Relaxed structures from a DFT study of interstitial C in GaAs (F-43m)

They can include metastable forms and reference structures, such as a clean host or a free molecule. Learned potentials proposed many of the starting structures, and made any amorphous part.

A periodic cell (As128CGa128, net moment 2 μB), relaxed in HSE06:
257
Lattice="-11.3671 11.3671 11.3671 11.3671 -11.3671 11.3671 11.3671 11.3671 -11.3671" pbc="T T T"
Ga 11.361 8.531 -8.521
As 12.782 7.111 -7.102
As 9.906 9.923 -7.107
Ga 5.68 5.678 -5.678
Ga 11.362 5.687 -5.682
Ga 8.502 8.508 -5.678
Ga 11.31 11.331 -5.679
Ga 5.677 11.357 -5.674
Ga 8.51 14.208 -5.682
As 7.107 4.263 -4.257
As 4.263 7.095 -4.252
As 9.94 7.107 -4.257
As 9.92 12.781 -4.256
As 7.089 15.625 -4.258
As 7.09 9.932 -4.25
As 4.258 12.769 -4.244
Ga 14.214 5.69 -2.853
Ga 5.689 2.845 -2.834
Ga 2.834 5.682 -2.831
Ga 8.522 5.684 -2.831
Ga 5.678 8.511 -2.819
Ga 11.368 8.533 -2.843
Ga 2.85 11.336 -2.81
Ga 8.508 11.36 -2.834
Ga 5.677 14.2 -2.832
Ga 2.849 17.053 -2.833
As 9.999 4.271 -1.46
As 1.417 1.424 -1.412
As 7.116 1.422 -1.421
As 4.263 4.263 -1.413
As 15.629 4.265 -1.431
As 1.414 7.099 -1.407
As 7.091 7.088 -1.392
As 12.799 7.115 -1.432
As 4.251 9.898 -1.372
As 9.94 9.944 -1.419
As 1.432 12.777 -1.409
As 7.09 12.775 -1.407
As 4.262 15.627 -1.411
As 1.434 18.476 -1.409
Ga 8.61 2.83 -0.064
Ga 5.688 0.004 0.004
Ga 22.723 0.003 0.003
Ga 14.216 2.84 -0.009
Ga 19.861 2.842 -0.013
Ga 2.83 2.86 0.004
Ga 5.661 5.67 0.042
Ga 11.39 5.69 -0.008
Ga 8.523 8.52 0.005
Ga 5.678 11.345 0.014
Ga 0.001 11.359 0.001
Ga 2.847 14.203 0.011
Ga 8.502 14.203 0.018
Ga 0.03 17.055 0.029
Ga 5.674 17.053 0.013
Ga 2.853 8.449 0.077
As 7.222 4.263 1.338
As 1.417 -1.412 1.424
As 7.116 -1.421 1.422
As 4.259 1.428 1.428
As 9.98 1.409 1.409
As 15.629 1.417 1.417
As 21.259 1.401 1.401
As 1.315 4.236 1.364
As 12.802 4.264 1.414
As 18.456 4.267 1.416
As 9.971 7.112 1.413
As 1.414 9.933 1.427
As 7.091 9.918 1.437
As 4.263 12.777 1.43
As 9.94 12.782 1.418
As 1.436 15.626 1.44
As 7.093 15.631 1.434
As -1.418 18.473 1.423
As 4.202 6.97 1.556
Ga 5.962 2.669 2.669
Ga 5.689 -2.834 2.845
Ga 8.61 -0.064 2.83
Ga 14.216 -0.009 2.84
Ga 19.861 -0.013 2.842
Ga -0.066 2.814 2.814
Ga 11.391 2.835 2.835
Ga 17.045 2.84 2.84
Ga 8.573 5.683 2.842
Ga 14.217 5.692 2.834
Ga 11.39 8.534 2.836
Ga -0.057 8.562 2.838
Ga 2.834 11.357 2.843
Ga 8.522 11.356 2.841
Ga -0.005 14.205 2.841
Ga 5.68 14.203 2.848
Ga -2.842 17.049 2.84
Ga 2.83 0.004 2.86
Ga 5.661 8.483 2.855
Ga 2.845 17.055 2.855
Ga 2.588 5.571 2.954
As 1.314 1.364 4.236
As 7.107 -4.257 4.264
As 9.999 -1.46 4.271
As 4.263 -1.413 4.263
As 15.629 -1.431 4.265
As 7.222 1.338 4.263
As 12.802 1.414 4.264
As 18.456 1.416 4.267
As -1.441 4.263 4.263
C 3.249 4.263 4.263
As 5.082 4.262 4.264
As 9.982 4.263 4.263
As 15.628 4.263 4.263
As 12.802 7.111 4.261
As 1.315 7.161 4.29
As 7.222 7.187 4.262
As 4.263 9.938 4.263
As -1.461 9.97 4.265
As 9.999 9.986 4.255
As 1.415 12.782 4.26
As 7.107 12.782 4.262
As -1.422 15.63 4.263
As 4.266 15.63 4.263
Ga 2.587 2.954 5.571
Ga 5.68 -5.678 5.678
Ga 11.362 -5.683 5.687
Ga 14.214 -2.853 5.69
Ga 2.834 -2.831 5.682
Ga 8.523 -2.831 5.685
Ga 5.661 0.042 5.67
Ga 11.391 -0.009 5.69
Ga 8.574 2.842 5.684
Ga 14.217 2.834 5.692
Ga -0.066 5.712 5.712
Ga 11.391 5.691 5.691
Ga 17.045 5.685 5.685
Ga -2.873 8.539 5.683
Ga 2.83 8.521 5.666
Ga 8.61 8.589 5.695
Ga -0.006 11.362 5.68
Ga 5.689 11.36 5.68
Ga -2.842 14.21 5.685
Ga 2.845 14.204 5.67
Ga 5.962 5.856 5.856
As 4.202 1.556 6.97
As 12.782 -7.102 7.111
As 4.263 -4.252 7.095
As 9.941 -4.257 7.107
As 1.414 -1.407 7.099
As 7.092 -1.392 7.088
As 12.799 -1.432 7.115
As 9.972 1.413 7.112
As 12.802 4.261 7.111
As -7.105 7.108 7.108
As -1.475 7.124 7.124
As 4.259 7.098 7.098
As 9.98 7.116 7.116
As 1.417 9.937 7.101
As 7.116 9.946 7.103
As -4.28 9.958 7.108
As -7.107 12.8 7.112
As -1.418 12.787 7.102
As 4.26 12.78 7.092
As 1.436 15.634 7.085
As 7.093 15.629 7.091
As 1.314 4.29 7.162
As 7.222 4.262 7.187
Ga 2.853 0.077 8.449
Ga 11.361 -8.521 8.531
Ga 8.502 -5.678 8.508
Ga 5.678 -2.819 8.511
Ga 11.368 -2.843 8.533
Ga 8.524 0.005 8.52
Ga 11.391 2.836 8.534
Ga 5.661 2.855 8.483
Ga -2.873 5.683 8.539
Ga 2.83 5.666 8.521
Ga -5.69 8.531 8.531
Ga -0.011 8.522 8.522
Ga 5.688 8.522 8.522
Ga 11.389 8.536 8.536
Ga -8.523 11.378 8.535
Ga -2.841 11.365 8.522
Ga 2.844 11.358 8.514
Ga 8.526 11.37 8.528
Ga 0.03 14.204 8.497
Ga 5.674 14.207 8.512
Ga -0.057 2.837 8.562
Ga 8.61 5.695 8.589
As 9.906 -7.107 9.923
As 7.09 -4.25 9.932
As 4.251 -1.372 9.898
As 9.94 -1.419 9.944
As 1.414 1.427 9.933
As 7.092 1.437 9.918
As 4.263 4.262 9.938
As 1.417 7.101 9.937
As 7.116 7.103 9.946
As -1.42 9.947 9.947
As 4.264 9.938 9.938
As 9.947 9.946 9.946
As 1.434 12.783 9.934
As 7.087 12.784 9.934
As -1.461 4.265 9.97
As 9.999 4.255 9.986
As -4.28 7.108 9.958
As -7.103 9.954 9.954
Ga 11.31 -5.679 11.331
Ga 2.85 -2.81 11.336
Ga 5.678 0.014 11.345
Ga 5.677 -5.674 11.357
Ga 8.508 -2.835 11.36
Ga 0.001 0.001 11.359
Ga 2.834 2.843 11.357
Ga 8.523 2.841 11.356
Ga -0.006 5.68 11.362
Ga 5.689 5.68 11.36
Ga -8.523 8.534 11.378
Ga -2.841 8.522 11.365
Ga 2.844 8.514 11.358
Ga 8.526 8.528 11.37
Ga 0.022 11.357 11.357
Ga 5.677 11.361 11.361
As 9.92 -4.256 12.781
As 4.258 -4.244 12.769
As 1.432 -1.409 12.777
As 7.09 -1.407 12.775
As 4.263 1.43 12.777
As 9.941 1.418 12.782
As 1.415 4.26 12.782
As 7.107 4.262 12.782
As -7.107 7.112 12.8
As -1.418 7.102 12.787
As 4.26 7.092 12.78
As 1.434 9.934 12.783
As 7.087 9.934 12.784
Ga 8.51 -5.682 14.207
Ga 5.677 -2.832 14.2
Ga 2.847 0.011 14.203
Ga 8.502 0.018 14.203
Ga -0.005 2.841 14.205
Ga 5.68 2.848 14.203
Ga -2.842 5.685 14.21
Ga 2.845 5.67 14.204
Ga 0.03 8.497 14.204
Ga 5.674 8.512 14.207
As 7.089 -4.258 15.625
As 4.262 -1.411 15.627
As 1.436 1.44 15.626
As 7.093 1.434 15.631
As -1.422 4.263 15.63
As 4.266 4.263 15.63
As 1.436 7.085 15.634
As 7.093 7.091 15.629
Ga -2.842 2.84 17.049
Ga 2.849 -2.833 17.053
Ga 0.03 0.029 17.055
Ga 5.674 0.013 17.053
Ga 2.845 2.855 17.055
As 1.434 -1.409 18.476
As -1.418 1.423 18.473

A periodic cell (As128CGa128, charge +1, net moment 1 μB), relaxed in DD-r2SCAN (8.6% exact exchange):
257
Lattice="-11.3151 11.3151 11.3151 11.3151 -11.3151 11.3151 11.3151 11.3151 -11.3151" pbc="T T T"
Ga 11.321 8.636 -8.636
As 12.721 7.173 -7.172
As 9.892 9.935 -7.11
Ga 5.655 5.655 -5.654
Ga 11.317 5.723 -5.722
Ga 8.486 8.494 -5.681
Ga 8.477 14.14 -5.656
As 7.09 4.252 -4.252
As 12.716 4.288 -4.288
As 9.905 7.094 -4.265
As 7.067 9.899 -4.253
As 9.897 12.725 -4.253
As 18.375 4.238 -4.237
As 4.237 7.058 -4.234
Ga 11.319 2.856 -2.856
Ga 5.697 2.831 -2.831
Ga 16.92 2.846 -2.845
Ga 2.829 5.639 -2.814
Ga 8.501 5.671 -2.841
Ga 14.125 5.677 -2.846
Ga 5.659 8.481 -2.83
Ga 11.312 8.5 -2.838
Ga 2.813 11.311 -2.807
Ga 8.479 11.313 -2.835
Ga 5.656 14.144 -2.826
Ga 2.839 16.981 -2.829
As 7.112 1.421 -1.421
As 12.717 1.428 -1.427
As 18.312 1.425 -1.424
As 4.301 4.268 -1.42
As 9.914 4.26 -1.424
As 15.524 4.261 -1.422
As 1.415 7.058 -1.407
As 7.094 7.087 -1.42
As 12.723 7.09 -1.422
As 4.246 9.896 -1.414
As 9.899 9.909 -1.42
As 1.411 12.735 -1.399
As 7.071 12.728 -1.416
As 4.249 15.565 -1.411
As 1.428 18.405 -1.403
As 1.701 1.278 -1.278
C 1.053 0 0.001
Ga 5.727 0 0.001
Ga 11.319 0 0.001
Ga 16.916 0 0.001
Ga 21.799 0 0.001
Ga 8.515 2.84 -0.001
Ga 14.122 2.84 -0.004
Ga 19.645 2.914 -0.014
Ga -0.001 5.646 0.005
Ga 5.698 5.679 0.007
Ga 11.317 5.674 -0.002
Ga 16.915 5.698 -0.008
Ga 2.834 8.479 -0.002
Ga 8.495 8.5 0.002
Ga 5.657 11.315 0.001
Ga 11.31 11.315 0.001
Ga 8.495 14.13 -0.001
Ga 2.834 14.151 0.003
Ga 2.975 2.884 0.068
As 1.701 -1.278 1.279
As 7.112 -1.421 1.422
As 12.717 -1.428 1.428
As 18.312 -1.425 1.425
As 4.365 1.444 1.444
As 9.914 1.419 1.419
As 15.522 1.419 1.419
As 1.428 4.226 1.405
As 7.115 4.266 1.416
As 12.72 4.256 1.418
As 18.296 4.301 1.433
As 4.249 7.065 1.412
As 9.912 7.091 1.418
As 15.527 7.1 1.421
As 1.411 9.895 1.4
As 7.071 9.902 1.417
As 4.246 12.734 1.415
As 9.899 12.721 1.421
As 1.415 15.572 1.408
As 20.933 1.542 1.542
Ga 5.697 -2.831 2.832
Ga 16.92 -2.846 2.846
Ga 8.515 -0.002 2.841
Ga 14.121 -0.005 2.84
Ga 0.013 2.814 2.815
Ga 11.317 2.838 2.839
Ga 16.922 2.837 2.838
Ga 2.839 5.649 2.83
Ga 8.51 5.677 2.837
Ga 14.128 5.671 2.835
Ga 0.004 8.479 2.814
Ga 5.656 8.486 2.827
Ga 11.319 8.501 2.836
Ga 2.813 11.319 2.808
Ga 8.479 11.317 2.836
Ga 5.659 14.15 2.831
Ga -0.003 14.154 2.815
Ga 2.829 16.991 2.815
Ga 11.319 -2.856 2.857
Ga 19.646 -0.015 2.914
Ga 2.975 0.068 2.885
Ga 5.741 2.862 2.862
As 18.375 -4.238 4.239
As 1.428 1.404 4.226
As -1.421 4.226 4.226
As 4.26 4.241 4.242
As -4.243 7.072 4.242
As 1.409 7.059 4.23
As 7.072 7.073 4.244
As -1.403 9.898 4.225
As 4.212 9.895 4.216
As -4.221 12.736 4.229
As 1.408 12.737 4.226
As -1.41 15.581 4.222
As 4.237 15.572 4.236
As 7.09 -4.252 4.253
As 12.716 -4.288 4.289
As 4.301 -1.42 4.269
As 9.914 -1.425 4.26
As 15.524 -1.423 4.262
As 7.115 1.415 4.266
As 12.721 1.418 4.256
As 18.297 1.433 4.302
As 9.909 4.256 4.256
As 15.531 4.256 4.256
As 12.724 7.086 4.257
As 9.897 9.906 4.254
As 7.067 12.731 4.254
Ga 2.829 -2.815 5.64
Ga -0.001 0.005 5.647
Ga 2.839 2.829 5.65
Ga -0.002 5.642 5.643
Ga -2.805 8.479 5.638
Ga 2.813 8.48 5.645
Ga -5.617 11.308 5.636
Ga 0.002 11.317 5.641
Ga 5.6 11.324 5.618
Ga -2.814 14.157 5.645
Ga 2.81 14.161 5.639
Ga 5.655 -5.655 5.655
Ga 11.317 -5.723 5.723
Ga 8.501 -2.842 5.671
Ga 14.125 -2.846 5.677
Ga 5.698 0.006 5.68
Ga 11.318 -0.002 5.675
Ga 16.915 -0.009 5.699
Ga 8.51 2.836 5.678
Ga 14.128 2.835 5.672
Ga -5.656 5.654 5.655
Ga 5.659 5.661 5.662
Ga 11.313 5.673 5.673
Ga 8.477 8.49 5.657
Ga 11.315 11.31 5.67
Ga 8.486 14.136 5.682
As 6.982 9.882 7.015
As -7.014 12.735 7.047
As 9.905 -4.266 7.094
As 4.237 -4.235 7.058
As 1.415 -1.408 7.058
As 7.094 -1.421 7.087
As 12.723 -1.422 7.09
As 4.249 1.411 7.066
As 9.912 1.417 7.091
As 15.527 1.42 7.1
As -4.243 4.242 7.073
As 1.409 4.229 7.059
As 7.072 4.243 7.074
As 12.724 4.256 7.087
As -7.055 7.074 7.075
As -1.406 7.059 7.06
As 4.216 7.06 7.06
As 9.894 7.09 7.09
As -4.2 9.9 7.05
As 1.405 9.898 7.06
As -1.401 12.74 7.056
As 4.209 12.738 7.054
As 9.892 12.695 7.111
As 12.721 -7.173 7.173
Ga -8.34 11.247 8.431
Ga 8.331 11.33 8.402
Ga 8.486 -5.681 8.494
Ga 5.659 -2.83 8.481
Ga 11.312 -2.839 8.501
Ga 2.834 -0.002 8.48
Ga 8.495 0.002 8.5
Ga 0.004 2.814 8.48
Ga 5.656 2.827 8.487
Ga 11.319 2.836 8.502
Ga -2.805 5.638 8.48
Ga 2.813 5.644 8.481
Ga 8.477 5.657 8.491
Ga -5.574 8.453 8.454
Ga 0.002 8.477 8.478
Ga 5.607 8.478 8.478
Ga 11.329 8.501 8.501
Ga -2.8 11.317 8.475
Ga 2.806 11.32 8.476
Ga 11.321 -8.636 8.637
As 9.618 9.774 9.774
As 9.892 -7.11 9.935
As 7.067 -4.253 9.9
As 4.246 -1.414 9.897
As 9.899 -1.42 9.91
As 1.411 1.399 9.896
As 7.071 1.417 9.903
As -1.403 4.224 9.899
As 4.212 4.215 9.895
As 9.897 4.253 9.906
As -4.2 7.05 9.901
As 6.982 7.014 9.883
As 1.405 7.059 9.898
As -6.95 9.871 9.872
As -1.401 9.896 9.897
As 4.207 9.896 9.897
Ga -8.34 8.43 11.248
Ga 2.813 -2.807 11.312
Ga 8.479 -2.835 11.314
Ga 5.657 0 11.316
Ga 11.31 0 11.316
Ga 2.813 2.808 11.319
Ga 8.479 2.835 11.317
Ga -5.617 5.636 11.309
Ga 0.002 5.641 11.318
Ga 5.6 5.617 11.325
Ga 11.315 5.669 11.311
Ga 8.331 8.402 11.331
Ga -2.8 8.475 11.317
Ga 2.806 8.475 11.32
As 9.897 -4.253 12.725
As 1.411 -1.399 12.735
As 7.071 -1.417 12.728
As 4.246 1.414 12.734
As 9.899 1.42 12.722
As -4.221 4.228 12.736
As 1.408 4.226 12.738
As 7.067 4.254 12.731
As -7.014 7.047 12.736
As -1.401 7.055 12.741
As 4.209 7.054 12.738
As 9.892 7.11 12.696
Ga 8.477 -5.657 14.14
Ga 5.656 -2.827 14.144
Ga 8.495 -0.002 14.131
Ga 8.486 5.681 14.137
Ga 2.834 0.002 14.151
Ga -0.003 2.815 14.154
Ga 5.658 2.831 14.15
Ga -2.814 5.644 14.157
Ga 2.81 5.638 14.162
As 4.249 -1.411 15.565
As 1.415 1.408 15.573
As -1.41 4.222 15.581
As 4.236 4.235 15.573
Ga 2.839 -2.83 16.981
Ga 2.828 2.815 16.991
As 1.428 -1.404 18.405

A periodic cell (As128CGa128, net moment 2 μB), relaxed in DD-r2SCAN (8.6% exact exchange):
257
Lattice="-11.3151 11.3151 11.3151 11.3151 -11.3151 11.3151 11.3151 11.3151 -11.3151" pbc="T T T"
Ga 11.308 8.492 -8.482
As 12.723 7.078 -7.069
As 9.858 9.876 -7.074
Ga 5.653 5.651 -5.652
Ga 11.309 5.661 -5.656
Ga 8.461 8.468 -5.652
Ga 11.256 11.278 -5.653
Ga 8.47 14.142 -5.656
Ga 5.65 11.305 -5.648
As 7.074 4.244 -4.237
As 4.243 7.063 -4.232
As 9.894 7.075 -4.237
As 7.057 9.887 -4.23
As 4.238 12.711 -4.224
As 9.873 12.722 -4.236
As 7.056 15.554 -4.238
Ga 5.662 2.832 -2.821
Ga 2.821 5.656 -2.818
Ga 8.483 5.659 -2.818
Ga 14.149 5.664 -2.84
Ga 5.651 8.472 -2.806
Ga 11.316 8.495 -2.83
Ga 2.837 11.284 -2.797
Ga 8.468 11.308 -2.821
Ga 5.65 14.135 -2.819
Ga 2.835 16.975 -2.82
As 9.953 4.251 -1.454
As 1.41 1.418 -1.405
As 7.083 1.416 -1.414
As 4.243 4.243 -1.406
As 15.557 4.246 -1.424
As 1.407 7.066 -1.401
As 7.059 7.056 -1.386
As 12.74 7.083 -1.426
As 4.232 9.853 -1.366
As 9.894 9.899 -1.412
As 1.425 12.719 -1.402
As 7.057 12.717 -1.4
As 4.242 15.556 -1.404
As 1.427 18.392 -1.402
Ga 8.571 2.817 -0.064
Ga 5.661 0.006 0.006
Ga 22.618 0.004 0.004
Ga 2.817 2.847 0.005
Ga 14.15 2.827 -0.009
Ga 19.769 2.829 -0.013
Ga 5.636 5.644 0.042
Ga 11.338 5.664 -0.009
Ga 8.484 8.481 0.005
Ga 0.001 11.307 0.001
Ga 5.651 11.293 0.015
Ga 2.834 14.138 0.011
Ga 8.461 14.138 0.018
Ga 0.03 16.977 0.029
Ga 5.647 16.975 0.014
Ga 2.839 8.41 0.076
As 7.19 4.243 1.331
As 1.41 -1.405 1.418
As 7.082 -1.414 1.416
As 4.239 1.425 1.425
As 9.935 1.402 1.402
As 15.557 1.41 1.41
As 21.16 1.395 1.395
As 1.306 4.216 1.355
As 12.743 4.245 1.408
As 18.371 4.248 1.41
As 9.926 7.08 1.406
As 1.407 9.887 1.42
As 7.059 9.873 1.43
As 4.243 12.719 1.424
As 9.894 12.724 1.412
As 1.429 15.554 1.434
As 7.06 15.56 1.428
As -1.412 18.388 1.417
As 4.183 6.938 1.549
Ga 5.933 2.662 2.662
Ga 5.662 -2.821 2.832
Ga 8.571 -0.064 2.817
Ga 2.817 0.005 2.847
Ga 14.15 -0.009 2.827
Ga 19.769 -0.013 2.829
Ga -0.067 2.801 2.801
Ga 11.338 2.822 2.822
Ga 16.966 2.827 2.827
Ga 8.534 5.659 2.828
Ga 14.152 5.666 2.821
Ga 5.636 8.444 2.843
Ga -0.059 8.524 2.824
Ga 11.338 8.495 2.823
Ga 2.821 11.305 2.83
Ga 8.483 11.304 2.828
Ga -0.006 14.141 2.828
Ga 5.653 14.138 2.835
Ga -2.829 16.971 2.827
Ga 2.831 16.977 2.842
Ga 2.569 5.55 2.936
As 7.074 -4.237 4.244
As 4.243 -1.406 4.243
As 15.557 -1.424 4.246
As 7.19 1.332 4.244
As 1.306 1.356 4.216
As 12.743 1.408 4.244
As 18.371 1.41 4.248
As -1.435 4.243 4.243
C 3.218 4.243 4.243
As 5.052 4.245 4.241
As 9.935 4.243 4.243
As 15.556 4.243 4.243
As 12.743 7.079 4.242
As 7.19 7.155 4.243
As -1.457 9.925 4.246
As 4.243 9.893 4.243
As 9.953 9.94 4.235
As 1.408 12.723 4.241
As 7.074 12.724 4.242
As -1.416 15.558 4.243
As 4.245 15.558 4.243
As 9.953 -1.454 4.251
As 1.306 7.131 4.27
Ga 5.636 0.042 5.644
Ga 2.57 2.936 5.551
Ga 2.817 8.482 5.64
Ga 2.831 14.139 5.644
Ga 5.653 -5.652 5.651
Ga 11.309 -5.656 5.661
Ga 2.821 -2.818 5.656
Ga 8.483 -2.818 5.658
Ga 14.149 -2.84 5.664
Ga 11.338 -0.009 5.664
Ga 8.535 2.828 5.659
Ga 14.152 2.821 5.666
Ga -0.067 5.686 5.686
Ga 11.338 5.665 5.664
Ga 16.966 5.659 5.659
Ga -2.861 8.5 5.658
Ga 8.571 8.551 5.67
Ga -0.007 11.31 5.654
Ga 5.662 11.308 5.654
Ga -2.829 14.146 5.659
Ga 5.933 5.825 5.825
As 4.184 1.548 6.938
As 12.723 -7.069 7.078
As 4.243 -4.232 7.063
As 9.894 -4.237 7.075
As 1.407 -1.401 7.066
As 7.059 -1.386 7.056
As 12.74 -1.426 7.083
As 9.927 1.406 7.08
As 12.743 4.242 7.078
As 1.306 4.27 7.131
As -7.073 7.077 7.076
As -1.47 7.092 7.092
As 4.239 7.062 7.062
As 9.935 7.084 7.084
As -4.261 9.913 7.076
As 1.41 9.891 7.069
As 7.083 9.901 7.071
As -7.075 12.742 7.08
As -1.412 12.728 7.07
As 4.24 12.722 7.06
As 1.429 15.562 7.053
As 7.06 15.557 7.058
As 7.19 4.243 7.155
Ga 2.839 0.076 8.41
Ga 5.636 2.843 8.444
Ga 11.308 -8.482 8.492
Ga 8.461 -5.652 8.468
Ga 5.651 -2.806 8.472
Ga 11.316 -2.83 8.494
Ga 8.484 0.005 8.481
Ga -0.059 2.824 8.524
Ga 11.338 2.823 8.495
Ga 2.817 5.64 8.482
Ga -2.861 5.658 8.5
Ga -5.665 8.493 8.493
Ga -0.012 8.483 8.483
Ga 5.661 8.481 8.481
Ga 11.337 8.497 8.497
Ga -8.484 11.326 8.496
Ga -2.829 11.313 8.484
Ga 2.831 11.306 8.475
Ga 8.486 11.318 8.489
Ga 0.03 14.139 8.458
Ga 5.647 14.142 8.473
Ga 8.571 5.67 8.55
As 9.858 -7.074 9.876
As 7.057 -4.23 9.887
As 4.232 -1.366 9.852
As 9.894 -1.412 9.899
As 1.407 1.42 9.887
As 7.059 1.43 9.873
As -1.457 4.246 9.925
As 4.243 4.243 9.892
As 9.953 4.236 9.94
As -4.261 7.076 9.913
As 1.41 7.069 9.891
As 7.083 7.071 9.901
As -7.072 9.91 9.91
As -1.414 9.901 9.901
As 4.244 9.892 9.892
As 9.901 9.901 9.901
As 1.427 12.725 9.889
As 7.054 12.726 9.889
Ga 11.256 -5.653 11.277
Ga 5.65 -5.648 11.305
Ga 2.837 -2.797 11.284
Ga 8.468 -2.821 11.308
Ga 0.001 0.001 11.307
Ga 5.651 0.015 11.293
Ga 2.821 2.831 11.305
Ga 8.483 2.828 11.304
Ga -0.007 5.654 11.31
Ga 5.662 5.654 11.308
Ga -8.484 8.496 11.326
Ga -2.829 8.484 11.313
Ga 2.831 8.475 11.306
Ga 8.486 8.489 11.318
Ga 0.022 11.305 11.305
Ga 5.65 11.309 11.308
As 4.238 -4.224 12.711
As 9.874 -4.236 12.722
As 1.425 -1.402 12.719
As 7.057 -1.4 12.717
As 4.243 1.424 12.719
As 9.894 1.412 12.724
As 1.408 4.241 12.723
As 7.074 4.242 12.724
As -7.075 7.08 12.742
As -1.412 7.07 12.728
As 4.24 7.06 12.722
As 1.427 9.889 12.725
As 7.054 9.889 12.726
Ga 8.47 -5.656 14.142
Ga 5.65 -2.819 14.135
Ga 2.834 0.012 14.138
Ga 8.461 0.018 14.138
Ga -0.006 2.828 14.14
Ga 5.653 2.835 14.138
Ga 2.831 5.644 14.139
Ga -2.829 5.659 14.146
Ga 0.03 8.458 14.139
Ga 5.647 8.473 14.142
As 7.056 -4.238 15.554
As 4.242 -1.404 15.556
As 1.429 1.434 15.554
As 7.06 1.428 15.56
As -1.416 4.243 15.558
As 4.245 4.243 15.558
As 1.429 7.053 15.562
As 7.06 7.059 15.557
Ga 2.835 -2.819 16.975
Ga 0.03 0.029 16.977
Ga 5.647 0.014 16.975
Ga -2.829 2.827 16.971
Ga 2.831 2.842 16.977
As 1.427 -1.402 18.392
As -1.412 1.417 18.388
